Formula & Space group & System & Theory & Interatomic distance d_S–Ga from the defect S, averaged over 3 adjacent Ga atoms [Å] \\
\hline
wurtzite GaN & P63mc & S on N's site next to a vacancy of Ga, charge -2, Cs symmetry & RPBE at r2SCAN's lattice & 2.255 \\